DFT results

Compound & Space group & Method & Result \\
\hline
NaLa2OsO6 & P21/c & r2SCAN & degree of spin polarisation of a current flowing in the best direction 0.0 %; max. AM spin splitting 0.00 eV; average altermagnetic (AM) splitting of opposite-spin bands 0.000 eV; stabilization energy of the best altermagnetic state over the best non-altermagnetic state -0.6 meV per magnetic atom \\
MnAsO4 & C2/c & r2SCAN+U & degree of spin polarisation of a current flowing in the best direction 0.0 %; max. AM spin splitting 0.00 eV; average altermagnetic (AM) splitting of opposite-spin bands 0.000 eV; stabilization energy of the best altermagnetic state over the best non-altermagnetic state -10.3 meV per magnetic atom \\
rock-salt cobalt(II) oxide & - & r2SCAN+U & degree of spin polarisation of a current flowing in the best direction 0.0 %; max. AM spin splitting 0.00 eV; average altermagnetic (AM) splitting of opposite-spin bands 0.000 eV \\
BaGd$_{2}$NiO$_{5}$ & No. 71 & r2SCAN+U & degree of spin polarisation of a current flowing in the best direction 0.0 %; max. AM spin splitting 0.00 eV; average altermagnetic (AM) splitting of opposite-spin bands 0.000 eV \\
CrPO$_{4}$ (chromium(III) phosphate) & No. 74 & r2SCAN+U & degree of spin polarisation of a current flowing in the best direction 0.0 %; max. AM spin splitting 0.00 eV; average altermagnetic (AM) splitting of opposite-spin bands 0.000 eV; stabilization energy of the best altermagnetic state over the best non-altermagnetic state -2.6 meV per magnetic atom \\
PbCu$_{2}$O$_{3}$ & No. 15 & r2SCAN & degree of spin polarisation of a current flowing in the best direction 0.0 %; max. AM spin splitting 0.00 eV; average altermagnetic (AM) splitting of opposite-spin bands 0.000 eV; stabilization energy of the best altermagnetic state over the best non-altermagnetic state -12.2 meV per magnetic atom \\
Li$_{2}$MnF$_{5}$ & No. 15 & r2SCAN+U & degree of spin polarisation of a current flowing in the best direction 0.0 %; max. AM spin splitting 0.00 eV; average altermagnetic (AM) splitting of opposite-spin bands 0.000 eV; stabilization energy of the best altermagnetic state over the best non-altermagnetic state -0.4 meV per magnetic atom \\
LiCuFeF6 & P42nm & r2SCAN+U & degree of spin polarisation of a current flowing in the best direction 0.0 %; max. AM spin splitting 0.00 eV; average altermagnetic (AM) splitting of opposite-spin bands 0.000 eV; stabilization energy of the best altermagnetic state over the best non-altermagnetic state -7.8 meV per magnetic atom \\
ZnFeVO$_{4}$ & No. 74 & r2SCAN+U & degree of spin polarisation of a current flowing in the best direction 0.0 %; max. AM spin splitting 0.00 eV; average altermagnetic (AM) splitting of opposite-spin bands 0.000 eV \\
CoC$_{2}$N$_{2}$H$_{8}$(C$_{2}$O$_{4}$) & No. 12 & r2SCAN+rVV10 & degree of spin polarisation of a current flowing in the best direction 0.0 %; max. AM spin splitting 0.00 eV; average altermagnetic (AM) splitting of opposite-spin bands 0.000 eV \\
MnTeO$_{4}$ & No. 109 & r2SCAN+U & degree of spin polarisation of a current flowing in the best direction 0.0 %; max. AM spin splitting 0.00 eV; average altermagnetic (AM) splitting of opposite-spin bands 0.000 eV; stabilization energy of the best altermagnetic state over the best non-altermagnetic state -62.0 meV per magnetic atom \\
K$_{4}$ScCr$_{2}$F$_{12}$ & No. 74 & r2SCAN+U & degree of spin polarisation of a current flowing in the best direction 0.0 %; max. AM spin splitting 0.00 eV; average altermagnetic (AM) splitting of opposite-spin bands 0.000 eV \\
LiMnO$_{2}$ (lithium manganese(III) oxide) & No. 74 & r2SCAN+U & degree of spin polarisation of a current flowing in the best direction 0.0 %; max. AM spin splitting 0.00 eV; average altermagnetic (AM) splitting of opposite-spin bands 0.000 eV; stabilization energy of the best altermagnetic state over the best non-altermagnetic state -42.1 meV per magnetic atom \\
Mn$_{2}$CoH$_{7}$ & No. 166 & r2SCAN & degree of spin polarisation of a current flowing in the best direction 0.0 %; max. AM spin splitting 0.00 eV; average altermagnetic (AM) splitting of opposite-spin bands 0.000 eV \\
Mn$_{2}$MoCl$_{6}$ & No. 58 & r2SCAN+U & degree of spin polarisation of a current flowing in the best direction 0.0 %; max. AM spin splitting 0.00 eV; average altermagnetic (AM) splitting of opposite-spin bands 0.000 eV; stabilization energy of the best altermagnetic state over the best non-altermagnetic state -16.4 meV per magnetic atom \\
MgMn2SeF4 & P-4m2 & r2SCAN+U & degree of spin polarisation of a current flowing in the best direction 0.0 %; max. AM spin splitting 0.00 eV; average altermagnetic (AM) splitting of opposite-spin bands 0.000 eV; stabilization energy of the best altermagnetic state over the best non-altermagnetic state -14.0 meV per magnetic atom \\
Mn$_{2}$Ni$_{2}$N & No. 123 & r2SCAN & degree of spin polarisation of a current flowing in the best direction 0.0 %; max. AM spin splitting 0.00 eV; average altermagnetic (AM) splitting of opposite-spin bands 0.000 eV; stabilization energy of the best altermagnetic state over the best non-altermagnetic state -66.6 meV per magnetic atom \\
MnOF & Pmn21 & r2SCAN+U & degree of spin polarisation of a current flowing in the best direction 0.0 %; max. AM spin splitting 0.00 eV; average altermagnetic (AM) splitting of opposite-spin bands 0.000 eV; stabilization energy of the best altermagnetic state over the best non-altermagnetic state -68.0 meV per magnetic atom \\
Ca$_{2}$CrVO$_{6}$ & No. 4 & r2SCAN+U & degree of spin polarisation of a current flowing in the best direction 0.0 %; max. AM spin splitting 0.00 eV; average altermagnetic (AM) splitting of opposite-spin bands 0.000 eV; stabilization energy of the best altermagnetic state over the best non-altermagnetic state -9.2 meV per magnetic atom \\
SrCuVS$_{3}$ & No. 63 & r2SCAN & degree of spin polarisation of a current flowing in the best direction 0.0 %; max. AM spin splitting 0.00 eV; average altermagnetic (AM) splitting of opposite-spin bands 0.000 eV; stabilization energy of the best altermagnetic state over the best non-altermagnetic state -17.9 meV per magnetic atom \\
K$_{2}$CuPdF$_{6}$ & No. 139 & r2SCAN & degree of spin polarisation of a current flowing in the best direction 0.0 %; max. AM spin splitting 0.00 eV; average altermagnetic (AM) splitting of opposite-spin bands 0.000 eV \\
Na$_{3}$VCl$_{6}$ & No. 14 & r2SCAN & degree of spin polarisation of a current flowing in the best direction 0.0 %; max. AM spin splitting 0.00 eV; average altermagnetic (AM) splitting of opposite-spin bands 0.000 eV; stabilization energy of the best altermagnetic state over the best non-altermagnetic state -37.9 meV per magnetic atom \\
CrCl$_{2}$ (chromium(II) chloride) & No. 58 & r2SCAN+U & degree of spin polarisation of a current flowing in the best direction 0.0 %; max. AM spin splitting 0.00 eV; average altermagnetic (AM) splitting of opposite-spin bands 0.000 eV; stabilization energy of the best altermagnetic state over the best non-altermagnetic state -8.6 meV per magnetic atom \\
LiGd$_{2}$RuO$_{6}$ & No. 14 & r2SCAN & degree of spin polarisation of a current flowing in the best direction 0.0 %; max. AM spin splitting 0.00 eV; average altermagnetic (AM) splitting of opposite-spin bands 0.000 eV; stabilization energy of the best altermagnetic state over the best non-altermagnetic state -1.1 meV per magnetic atom \\